Calculations on CaBi2S4 (space group I422) with MACE-MPA-0 (machine-learned potential) yield an elastic constant C11 of 33.23 GPa, an elastic constant C12 of 41.95 GPa, an elastic constant C13 of 10.71 GPa, an elastic constant C33 of 99.76 GPa and an elastic constant C44 of -33.59 GPa.